DFT results

interstitial H atom close to the interface between SiO2 and 4H-SiC(1-100), depth of 1.8 Å in amorphous SiO2 from interface 2, 1 O neighbor(s) in charge state +1, 1 O neighbor(s) in charge state -1
functional: TASK
remark: one site in one model; shallow levels aren't counted; involves a charge that breaks a bond of the interface's own; the H stays a proton, with its electrons on the stack's own atoms
trap charge state in equilibrium with EF at Ev of 4H-SiC: 1 e
lowest-formation-energy charge state at the 4H-SiC conduction band minimum: -1 e